{"formula": "ZrO₂ (polar orthorhombic Pca2₁) doped with Ba on 6.25% of the cation sublattice and charge-balanced by vacancies on 3.12% of O sites", "case": "uniform cation-plane-crossing switching path through Pbcm (oxygen crosses), (111) film, ε_biax = -2%, one quasirandom Zr₃₀Ba₂O₆₂ cell", "xc": "r²SCAN+rVV10", "remark": "this method missed its lab check; real films switch at far lower fields", "intrinsic coercive field from the path's steepest slope (forward) [MV/cm]": 13.1, "intrinsic coercive field from the path's steepest slope (backward) [MV/cm]": 15.0}
{"formula": "ZnO (wurtzite), Li content 8.33% and Sc content 8.33% of cation sites", "case": "σ = 0, Zn₄₀Li₄Sc₄O₄₈ SQS (one configuration), homogeneous P reversal, wurtzite → h-BN-like → inverted wurtzite", "xc": "LDA", "remark": "the same calculation in r2SCAN+rVV10 missed its lab check; real films switch at far lower fields", "intrinsic coercive field from the path's steepest slope (forward) [MV/cm]": 10.8, "intrinsic coercive field from the path's steepest slope (backward) [MV/cm]": 9.8}
{"formula": "Al,W-codoped polar orthorhombic HfO₂ (Pca2₁) with 12.5% Al and 6.25% W on the cation sites", "case": "zero stress, single Hf₂₆Al₄W₂O₆₄ SQS cell, homogeneous polarization switching with polar and spacer layers interchanged", "xc": "GGA-PBEsol", "remark": "the same calculation in r2SCAN+rVV10 missed its lab check; real films switch at far lower fields", "intrinsic coercive field from the path's steepest slope (forward) [MV/cm]": 6.3, "intrinsic coercive field from the path's steepest slope (backward) [MV/cm]": 12.1}
{"formula": "Hf₀.₅Zr₀.₅O₂ (polar orthorhombic Pca2₁) doped with Mg on 6.25% of the cation sublattice and charge-balanced by vacancies on 3.12% of O sites", "case": "-2% biaxially strained (001) film, disorder represented by a single Hf₁₅Zr₁₅Mg₂O₆₂ SQS, concerted polarization flip along the tetragonal pathway", "xc": "GGA-PBEsol", "remark": "the same calculation in r2SCAN+rVV10 missed its lab check; real films switch at far lower fields", "intrinsic coercive field from the path's steepest slope (forward) [MV/cm]": 7.8, "intrinsic coercive field from the path's steepest slope (backward) [MV/cm]": 6.9}
{"formula": "polar orthorhombic (Pca21) Hf0.5Zr0.5O2 with Sc on 6.25% of the cation sites and H on 3.12% of the anion sites", "case": "stress-free, one quasi-random Hf15Zr15Sc2O62H2 cell, uniform polarization reversal with the polar and spacer layers swapping roles", "xc": "GGA-PBEsol", "remark": "the same calculation in r2SCAN+rVV10 missed its lab check; another path to the same state is lower; real films switch at far lower fields", "intrinsic coercive field from the path's steepest slope (forward) [MV/cm]": 18.1, "intrinsic coercive field from the path's steepest slope (backward) [MV/cm]": 15.3}
{"formula": "Ti-substituted Pca2₁ HfO₂, 12.5% of cation sites", "case": "uniform switching with polar-spacer interchange, (111) film, ε_biax = 0%, one quasirandom Hf₂₈Ti₄O₆₄ cell", "xc": "GGA-PBEsol", "remark": "the same calculation in r2SCAN+rVV10 missed its lab check; real films switch at far lower fields", "intrinsic coercive field from the path's steepest slope (forward) [MV/cm]": 9.0, "intrinsic coercive field from the path's steepest slope (backward) [MV/cm]": 8.8}
{"formula": "HfO₂ (polar orthorhombic Pca2₁) doped with Sc on 6.25% of the cation sublattice and charge-balanced by vacancies on 1.56% of O sites", "case": "-1% biaxially strained (111) film, disorder represented by a single Hf₃₀Sc₂O₆₃ SQS, concerted polarization flip along the tetragonal pathway", "xc": "GGA-PBEsol", "remark": "the same calculation in r2SCAN+rVV10 missed its lab check; real films switch at far lower fields", "intrinsic coercive field from the path's steepest slope (forward) [MV/cm]": 15.3, "intrinsic coercive field from the path's steepest slope (backward) [MV/cm]": 13.5}
{"formula": "HfO₂ (polar orthorhombic Pca2₁) doped with In on 6.25% of the cation sublattice and charge-balanced by vacancies on 1.56% of O sites", "case": "+2% biaxially strained (111) film, disorder represented by a single Hf₃₀In₂O₆₃ SQS, concerted polarization flip along the tetragonal pathway", "xc": "LDA", "remark": "the same calculation in r2SCAN+rVV10 missed its lab check; the tetragonal structure is distorted; real films switch at far lower fields", "intrinsic coercive field from the path's steepest slope (forward) [MV/cm]": 13.1, "intrinsic coercive field from the path's steepest slope (backward) [MV/cm]": 15.0}
{"formula": "HfO₂ (polar orthorhombic Pca2₁) doped with Nd on 6.25% of the cation sublattice and charge-balanced by vacancies on 1.56% of O sites", "case": "uniform cation-plane-crossing switching path through Pbcm (oxygen crosses), (001) film, ε_biax = 0%, one quasirandom Hf₃₀Nd₂O₆₃ cell", "xc": "r²SCAN+rVV10", "remark": "this method missed its lab check; real films switch at far lower fields", "intrinsic coercive field from the path's steepest slope (forward) [MV/cm]": 18.2, "intrinsic coercive field from the path's steepest slope (backward) [MV/cm]": 17.7}
{"formula": "polar orthorhombic (Pca21) HfO2 with Sc on 12.5% of the cation sites and compensating vacancies on 3.12% of the O sites", "case": "(111) film at 0% biaxial strain, one quasi-random Hf28Sc4O62 cell, uniform polarization reversal with the polar and spacer layers swapping roles", "xc": "LDA", "remark": "the same calculation in r2SCAN+rVV10 missed its lab check; real films switch at far lower fields", "intrinsic coercive field from the path's steepest slope (forward) [MV/cm]": 11.1, "intrinsic coercive field from the path's steepest slope (backward) [MV/cm]": 11.1}
{"formula": "ZnO (wurtzite), Li content 25% and Al content 25% of cation sites", "case": "σ = 0, Zn₂₄Li₁₂Al₁₂O₄₈ SQS (one configuration), homogeneous P reversal, wurtzite → h-BN-like → inverted wurtzite", "xc": "r²SCAN+rVV10", "remark": "this method missed its lab check; real films switch at far lower fields", "intrinsic coercive field from the path's steepest slope (forward) [MV/cm]": 15.3, "intrinsic coercive field from the path's steepest slope (backward) [MV/cm]": 16.2}
{"formula": "Sn-substituted Pca2₁ Hf₀.₅Zr₀.₅O₂, 6.25% of cation sites", "case": "uniform switching with polar-spacer interchange, (111) film, ε_biax = -2%, one quasirandom Hf₁₅Zr₁₅Sn₂O₆₄ cell", "xc": "GGA-PBEsol", "remark": "the same calculation in r2SCAN+rVV10 missed its lab check; real films switch at far lower fields", "intrinsic coercive field from the path's steepest slope (forward) [MV/cm]": 10.9, "intrinsic coercive field from the path's steepest slope (backward) [MV/cm]": 10.4}